Simulation summary

We ran r2SCAN+D4 on a 2D sheet of Sb2S2Te in R-3m (2-layer stack) and found that its E_vac − E_CBM is 4.86 eV.
We ran MACE-MPA-0 (machine-learned potential) on AgAuLiPO4 in I-4 and found that its max. Γ phonon freq. (computed cell) is 890.2 cm^-1.
We ran DFT (r2SCAN) on a Mg_{Au} center in Ni2AuSn4 in R-3m (site fraction 1/4) and found that its electronic DOS in a window of about ±0.4 eV centered on the Fermi energy is 0.355 states/eV per atom.
We ran DFT (r2SCAN) on an Er_{Mo} center in layered hexagonal MgMoN2 (site fraction 1/8) (remark: doubtful) and found that its substitution energy E_sub is 2.52 eV.
We ran DFT-PBEsol on Pd3Ni7(100) surface in C2/m (d_slab = 12.7 Å) and found that its computed electronic band gap is 0.00 eV.
When a 2D sheet of thiodithiazyl dichloride in P21 (3-layer stack) is calculated with rVV10 (remark: doubtful), the E_vac − E_CBM is 4.87 eV.
We ran PET-OMat-S (machine-learned potential) on Cd substituting for Ag in RbAgZnSe2 in C2/m (1 in 6) and found that its substitution energy E_sub is 0.30 eV.
When calcium metagermanate(001) surface in C2/c (d_slab = 5.4 Å) is calculated with DFT-PBEsol, the surface energy is 0.79 J/m².
We ran HSEsol+SOC on lead(IV) oxide(100) surface in Pnnm (d_slab = 12.5 Å) (remark: doubtful: it includes the strain energy of another functional's geometry) and found that its surface energy is 0.96 J/m².
We ran DD-r2SCANH on a Zr_{i} (q = 0) center in SrZrTeO6 in P312 (27-site supercell) and found that its computed maximum gap around the Fermi energy is 4.602 eV and its computed electronic gap between occupied and empty levels is 4.602 eV.
We ran r2SCAN+rVV10 on a Si_{i} (q = 0) center in MgRuSi4 in Fmmm (24-site supercell) (remark: doubtful: the cell, or its vacuum, may be too small for this result) and found that its electronic DOS in a window of about ±0.4 eV centered on the Fermi energy is 0.203 states/eV per atom.
We ran optB88-vdW on a Ca_{i} (q = 0) center in Ca2Pd4PAs3 in P-4m2 (40-site supercell) and found that its electronic DOS in a window of about ±0.4 eV centered on the Fermi energy is 0.381 states/eV per atom.
We ran mBEEF on Ba2SnBi2(001) surface in Immm (d_slab = 5.1 Å) (remark: doubtful: it includes the strain energy of another functional's geometry) and found that its surface energy is 0.65 J/m².
We ran WC on the (100) surface of LiAgSO4 in I-4 (10.1 Å film) and found that its E_vac − E_CBM is 3.71 eV.
We ran PET-OMAD-S (machine-learned potential) on SrRh2Sn2 in P4/nmm and found that its G_Hill is 29.64 GPa, its E_Hill is 80.84 GPa, its elastic constant C11 is 132.8 GPa, its elastic constant C12 is 77.24 GPa, its elastic constant C13 is 81.68 GPa and its elastic constant C33 is 145.3 GPa.
When a V_{C} (q = 0) center (site 4 of 4) in ZrSi2C3 in Pmm2 (48 atoms per supercell, pure elements as reference) is calculated with hybrid DFT (HSE06) (remark: doubtful: it includes the strain energy of another functional's geometry), the formation energy is 3.63 eV.
When Pb2CdSn3S6 in P-1 is calculated with DFT (r2SCAN), the computed maximum gap around the Fermi energy is 0.587 eV and the computed electronic gap between occupied and empty levels is 0.587 eV.
We ran DFT (r2SCAN) on Sn2GeSi(010) surface in P21/m (hydrogen-terminated film, 8.6 Å thick) and found that its excess energy per unit surface area vs. the bulk and free H2 molecules is 0.358 J/m².
We ran HSE12s on MoRu5 in Amm2 and found that its electronic DOS in a window of about ±0.4 eV centered on the Fermi energy is 0.676 states/eV per atom.
When Y2IrNi(110) surface in Fm-3m (d_slab = 7.1 Å) is calculated with DFT (r2SCAN), the mean nearest-neighbour (NN) spacing is 2.851 Å, the height difference between the highest and lowest nuclei in the film is 4.863 Å and the shortest interatomic distance is 2.746 Å.
We ran r2SCAN+rVV10 on CaZnAl in C2/m and found that its electronic DOS in a window of about ±0.4 eV centered on the Fermi energy is 0.426 states/eV per atom.
When ScAgTe2O8(010) surface in Cmmm (d_slab = 10.7 Å) is calculated with HLE16, the VBM depth below vacuum is 8.00 eV.
When L12 NbRu3 in Pm-3m is calculated with DFT (LDA), the electronic DOS in a window of about ±0.4 eV centered on the Fermi energy is 1.116 states/eV per atom.
We ran DFT (r2SCAN) on BaSn2Te3 in C2/c and found that its cell volume per atom is 37.5 A^3/atom.
We ran DFT (LDA) on Ru5Si3 in Pbam and found that its electronic DOS in a window of about ±0.4 eV centered on the Fermi energy is 0.804 states/eV per atom.
We ran r2SCAN+D3(BJ) on a V_{Sc} (q = 0) center (site 3 of 3) in ScSbSeTe2 in P1 (30-site supercell) (remark: doubtful: the cell, or its vacuum, may be too small for this result) and found that its mean outward relaxation of the nearest neighbours around the defect is 0.225 Å and its maximum host-atom displacement Δr_max is 0.642 Å.
We ran hybrid DFT (HSE06) on Sc3Fe8Ga in R3m and found that its electronic DOS in a window of about ±0.4 eV centered on the Fermi energy is 0.457 states/eV per atom, its spin polarization ratio near the Fermi energy is -41.82 % and its max. atomic spin moment ms is 3.037 μ_B.
We ran hybrid DFT (HSE06) on Hg5SeTe4(010) surface in Cm (d_slab = 6.8 Å) and found that its VBM depth below vacuum is 5.38 eV.
We ran BEEF-vdW on a Ni_{Pd} center (10-fold site) in a sheet of Pd5SnSe2 (site fraction 1/20) and found that its computed electronic gap between occupied and empty levels is 0.000 eV.
We ran hybrid DFT (HSE06) on Ba substituting for La (7-fold site) in La3BiO7 in Cmcm (1 in 12) (remark: doubtful: two programs disagree under PBEsol) and found that its substitution energy E_sub is 4.71 eV.
We ran rev-vdW-DF2 on Pt3NiS8 in R-3m and found that its formation enthalpy is -0.43 eV/atom.
We ran DFT (r2SCAN) on Hf10Ga6C in P-31m and found that its electronic DOS in a window of about ±0.4 eV centered on the Fermi energy is 0.608 states/eV per atom.